Simulation summary

With r2SCAN+rVV10, we obtain for wurtzite AlN with In on 8.33% of the cation sites (stress-free, one quasi-random Al44In4N48 cell, uniform polarization reversal through the layered hexagonal structure) a volume per cation site (at the transition state) of 20.23 Å³, a c/a ratio (at the transition state) of 1.273 and a calculated band gap (at the transition state) of 3.29 eV.